{"compound": "indium(I) tetrafluoroborate (InBF₄)", "space_group": "F4̄3m", "method": "the Bethe-Salpeter equation (on r2SCAN's bands)", "binding energy of the lowest singlet exciton by the Bethe-Salpeter equation [eV]": 1.381, "height of the first bright exciton above the lowest singlet [meV]": 0.000, "total oscillator strength of the first bright exciton [per nm³]": 16.49, "best-polarised oscillator strength of the first bright exciton [per nm³]": 16.5, "height of the lowest singlet exciton above the lowest triplet [meV]": 1831.6}
{"compound": "WOSCl₆", "space_group": "P1", "method": "the Bethe-Salpeter equation (on r2SCAN's bands)", "binding energy of the lowest singlet exciton by the Bethe-Salpeter equation [eV]": 0.512, "height of the first bright exciton above the lowest singlet [meV]": 0.000, "total oscillator strength of the first bright exciton [per nm³]": 0.17, "best-polarised oscillator strength of the first bright exciton [per nm³]": 0.5, "height of the lowest singlet exciton above the lowest triplet [meV]": 206.0}
{"compound": "SrMgBe2H8", "space_group": "P-3", "method": "the Bethe-Salpeter equation (on r2SCAN's bands)", "binding energy of the lowest singlet exciton by the Bethe-Salpeter equation [eV]": 0.938, "height of the first bright exciton above the lowest singlet [meV]": 0.000, "total oscillator strength of the first bright exciton [per nm³]": 1.44, "best-polarised oscillator strength of the first bright exciton [per nm³]": 2.2, "height of the lowest singlet exciton above the lowest triplet [meV]": 300.5}
{"compound": "Sn₂ClF₃", "space_group": "Cmcm", "method": "the Bethe-Salpeter equation (on r2SCAN's bands)", "binding energy of the lowest singlet exciton by the Bethe-Salpeter equation [eV]": 0.388}
{"compound": "Cs2S2O5", "space_group": "C2/c", "system": "gap: G0W0", "method": "the Bethe-Salpeter equation (on r2SCAN's bands)", "binding energy of the lowest singlet exciton by the Bethe-Salpeter equation [eV]": 2.371, "height of the first bright exciton above the lowest singlet [meV]": 142, "separation of the lowest singlet from the first that isn't dark [meV]": 142, "total oscillator strength of the first bright exciton [per nm³]": 1.22, "best-polarised oscillator strength of the first bright exciton [per nm³]": 3.7, "height of the lowest singlet exciton above the lowest triplet [meV]": 1165.0}
{"compound": "CsTaO₂F₂", "space_group": "P6̄2m", "method": "the Bethe-Salpeter equation (on r2SCAN's bands)", "binding energy of the lowest singlet exciton by the Bethe-Salpeter equation [eV]": 1.406, "separation of the lowest singlet from the first that isn't dark [meV]": 21, "height of the lowest singlet exciton above the lowest triplet [meV]": 79.0}
{"compound": "MgBAsO₄", "space_group": "Pnma", "method": "the Bethe-Salpeter equation (on r2SCAN's bands)", "binding energy of the lowest singlet exciton by the Bethe-Salpeter equation [eV]": 1.348, "height of the first bright exciton above the lowest singlet [meV]": 0.000, "separation of the lowest singlet from the first that isn't dark [meV]": 0.000, "total oscillator strength of the first bright exciton [per nm³]": 1.10, "best-polarised oscillator strength of the first bright exciton [per nm³]": 3.3, "height of the lowest singlet exciton above the lowest triplet [meV]": 1080.1}
{"compound": "GaAlBr₄", "space_group": "I4̄2m", "method": "the Bethe-Salpeter equation (on r2SCAN's bands)", "binding energy of the lowest singlet exciton by the Bethe-Salpeter equation [eV]": 0.689, "height of the first bright exciton above the lowest singlet [meV]": 0.000, "total oscillator strength of the first bright exciton [per nm³]": 6.51, "best-polarised oscillator strength of the first bright exciton [per nm³]": 9.8, "height of the lowest singlet exciton above the lowest triplet [meV]": 800.3}
{"compound": "SiHCl", "space_group": "P2₁/m", "method": "the Bethe-Salpeter equation (on r2SCAN's bands)", "binding energy of the lowest singlet exciton by the Bethe-Salpeter equation [eV]": 1.055, "height of the first bright exciton above the lowest singlet [meV]": 0.000, "total oscillator strength of the first bright exciton [per nm³]": 2.52, "height of the lowest singlet exciton above the lowest triplet [meV]": 267.6}
{"compound": "calomel (mercury(I) chloride)", "method": "the Bethe-Salpeter equation (on r2SCAN's bands)", "binding energy of the lowest singlet exciton by the Bethe-Salpeter equation [eV]": 0.590, "height of the first bright exciton above the lowest singlet [meV]": 0.000, "separation of the lowest singlet from the first that isn't dark [meV]": 0.000, "total oscillator strength of the first bright exciton [per nm³]": 13.19, "best-polarised oscillator strength of the first bright exciton [per nm³]": 39.6, "height of the lowest singlet exciton above the lowest triplet [meV]": 516.1}
{"compound": "barium germanate (BaGeO₃)", "space_group": "P1̄", "system": "gap: G0W0", "method": "the Bethe-Salpeter equation (on r2SCAN's bands)", "binding energy of the lowest singlet exciton by the Bethe-Salpeter equation [eV]": 0.689, "height of the first bright exciton above the lowest singlet [meV]": 236, "separation of the lowest singlet from the first that isn't dark [meV]": 0.000, "height of the lowest singlet exciton above the lowest triplet [meV]": 145.4}
{"compound": "ZnSiP₂S₈", "space_group": "P4̄2m", "method": "the Bethe-Salpeter equation (on r2SCAN's bands)", "binding energy of the lowest singlet exciton by the Bethe-Salpeter equation [eV]": 0.584, "height of the lowest singlet exciton above the lowest triplet [meV]": 182.3}
{"compound": "BaTi(PO₄)₂", "space_group": "C2/m", "system": "gap: G0W0", "method": "the Bethe-Salpeter equation (on r2SCAN's bands)", "binding energy of the lowest singlet exciton by the Bethe-Salpeter equation [eV]": 1.411, "height of the first bright exciton above the lowest singlet [meV]": 387, "separation of the lowest singlet from the first that isn't dark [meV]": 214, "total oscillator strength of the first bright exciton [per nm³]": 0.22, "best-polarised oscillator strength of the first bright exciton [per nm³]": 0.7, "height of the lowest singlet exciton above the lowest triplet [meV]": 73.7}
{"compound": "sodium orthotantalate (Na₃TaO₄)", "space_group": "P2/c", "system": "gap: G0W0", "method": "the Bethe-Salpeter equation (on r2SCAN's bands)", "binding energy of the lowest singlet exciton by the Bethe-Salpeter equation [eV]": 1.915, "height of the first bright exciton above the lowest singlet [meV]": 127, "separation of the lowest singlet from the first that isn't dark [meV]": 15, "total oscillator strength of the first bright exciton [per nm³]": 0.11, "best-polarised oscillator strength of the first bright exciton [per nm³]": 0.3, "height of the lowest singlet exciton above the lowest triplet [meV]": 457.1}
{"compound": "PdZrCl₆", "space_group": "C2/c", "method": "the Bethe-Salpeter equation (on r2SCAN's bands)", "binding energy of the lowest singlet exciton by the Bethe-Salpeter equation [eV]": 1.938, "height of the lowest singlet exciton above the lowest triplet [meV]": 752.8}
{"compound": "vanadium dioxyfluoride (VO₂F)", "space_group": "P1", "system": "gap: HSE06", "method": "the Bethe-Salpeter equation (on r2SCAN's bands)", "binding energy of the lowest singlet exciton by the Bethe-Salpeter equation [eV]": 1.074, "height of the first bright exciton above the lowest singlet [meV]": 189, "total oscillator strength of the first bright exciton [per nm³]": 0.53, "best-polarised oscillator strength of the first bright exciton [per nm³]": 1.6, "height of the lowest singlet exciton above the lowest triplet [meV]": 145.7}
{"compound": "AlNSCl₃", "space_group": "C2/m", "method": "the Bethe-Salpeter equation (on r2SCAN's bands)", "binding energy of the lowest singlet exciton by the Bethe-Salpeter equation [eV]": 1.011, "height of the first bright exciton above the lowest singlet [meV]": 81, "total oscillator strength of the first bright exciton [per nm³]": 0.14, "best-polarised oscillator strength of the first bright exciton [per nm³]": 0.4, "splitting between the lowest singlet and triplet excitons [meV]": 1390.7}
{"compound": "Cs2CuScCl6", "space_group": "Fm-3m", "method": "the Bethe-Salpeter equation (on r2SCAN's bands)", "binding energy of the lowest singlet exciton by the Bethe-Salpeter equation [eV]": 0.802, "height of the first bright exciton above the lowest singlet [meV]": 19, "total oscillator strength of the first bright exciton [per nm³]": 0.13, "best-polarised oscillator strength of the first bright exciton [per nm³]": 0.1}
{"compound": "RbMgHF₂", "space_group": "P4/mmm", "method": "the Bethe-Salpeter equation (on r2SCAN's bands)", "binding energy of the lowest singlet exciton by the Bethe-Salpeter equation [eV]": 1.580, "height of the first bright exciton above the lowest singlet [meV]": 0.000, "separation of the lowest singlet from the first that isn't dark [meV]": 0.000, "total oscillator strength of the first bright exciton [per nm³]": 6.33, "best-polarised oscillator strength of the first bright exciton [per nm³]": 19.0, "height of the lowest singlet exciton above the lowest triplet [meV]": 1163.7}
{"compound": "Hf₃O₄F₄", "space_group": "Cmmm", "method": "the Bethe-Salpeter equation (on r2SCAN's bands)", "binding energy of the lowest singlet exciton by the Bethe-Salpeter equation [eV]": 1.009, "height of the first bright exciton above the lowest singlet [meV]": 303, "separation of the lowest singlet from the first that isn't dark [meV]": 138, "total oscillator strength of the first bright exciton [per nm³]": 3.06, "best-polarised oscillator strength of the first bright exciton [per nm³]": 9.2, "height of the lowest singlet exciton above the lowest triplet [meV]": 58.7}
{"compound": "insoluble anhydrite (calcium sulphate)", "system": "gap: G0W0", "method": "the Bethe-Salpeter equation (on r2SCAN's bands)", "binding energy of the lowest singlet exciton by the Bethe-Salpeter equation [eV]": 1.515, "height of the first bright exciton above the lowest singlet [meV]": 6, "separation of the lowest singlet from the first that isn't dark [meV]": 6, "total oscillator strength of the first bright exciton [per nm³]": 1.75, "best-polarised oscillator strength of the first bright exciton [per nm³]": 5.3}
{"compound": "Na2LiGa3I12", "space_group": "I-4", "method": "the Bethe-Salpeter equation (on r2SCAN's bands)", "binding energy of the lowest singlet exciton by the Bethe-Salpeter equation [eV]": 1.195, "total oscillator strength of the first bright exciton [per nm³]": 0.51, "best-polarised oscillator strength of the first bright exciton [per nm³]": 1.5, "height of the lowest singlet exciton above the lowest triplet [meV]": 267.0}
{"compound": "MgZn(OH)₄", "space_group": "P3̄m1", "method": "the Bethe-Salpeter equation (on r2SCAN's bands)", "binding energy of the lowest singlet exciton by the Bethe-Salpeter equation [eV]": 0.756, "height of the first bright exciton above the lowest singlet [meV]": 560, "height of the lowest singlet exciton above the lowest triplet [meV]": 104.3}
{"compound": "BaPt(CN)₄", "space_group": "P4/mmm", "method": "the Bethe-Salpeter equation (on r2SCAN's bands)", "binding energy of the lowest singlet exciton by the Bethe-Salpeter equation [eV]": 1.231, "height of the first bright exciton above the lowest singlet [meV]": 0.000, "total oscillator strength of the first bright exciton [per nm³]": 1.00, "best-polarised oscillator strength of the first bright exciton [per nm³]": 3.0, "height of the lowest singlet exciton above the lowest triplet [meV]": 291.3}